First-principles data

* Fe4Pt (space group I4/m, No. 87), single manganese impurity atom: r2SCAN (remark: it replaces Fe) enthalpy of dissolution per solute atom at saturation 0.94 eV, misfit volume ΔV 2.0 Å³ per solute atom, impurity moment μ_imp 3.5 μ_B
* AlB2-type TaB2 (space group P6/mmm), dilute Nb solute on Ta's site: r2SCAN enthalpy of dissolution per solute atom at saturation -0.14 eV, misfit volume ΔV 0.3 Å³ per solute atom, binding energy Eb of the most strongly bound adjacent solute–vacancy pair -0.05 eV
* ε-Cu3Sn (space group Pmmn, No. 59), single tantalum impurity atom: r2SCAN (remark: it replaces Sn) enthalpy of dissolution per solute atom at saturation 1.18 eV, misfit volume ΔV -3.4 Å³ per solute atom
* ruthenium dioxide (space group P42/mnm, No. 136), single silver impurity atom: r2SCAN (remark: it replaces Ru) enthalpy of dissolution per solute atom at saturation 1.72 eV, misfit volume ΔV 6.1 Å³ per solute atom, impurity moment μ_imp 0.1 μ_B
* A15 Mo3Al (space group Pm-3n, No. 223), single selenium impurity atom: r2SCAN (remark: it replaces Al) enthalpy of dissolution per solute atom at saturation 1.93 eV, misfit volume ΔV 0.3 Å³ per solute atom
* inverse Heusler Fe2CoGe, single tungsten impurity atom: r2SCAN (remark: it replaces Ge) enthalpy of dissolution per solute atom at saturation 0.64 eV, misfit volume ΔV 2.3 Å³ per solute atom, impurity moment μ_imp -0.4 μ_B
* BaNi2Si (space group Pmmn), dilute B solute on Si's site: r2SCAN enthalpy of dissolution per solute atom at saturation 1.03 eV, misfit volume ΔV -9.5 Å³ per solute atom
* CaLaCo4B4 (space group P4/mmm, No. 123), dilute substitutional oxygen impurity at the boron site: r2SCAN enthalpy of dissolution per solute atom at saturation 4.44 eV, misfit volume ΔV -3.9 Å³ per solute atom